Computed values

Within r²SCAN+D3(BJ), TiRe2S4Se2 (P3m1) is found to have a V/N of 20.0 Å³ per atom.
Within r²SCAN+rVV10, monoclinic ordered MgPb<sub>2</sub>I<sub>5.5</sub>Br<sub>0.5</sub> (Pm, monoclinic) is found to have a V/N of 38.8 Å³ per atom.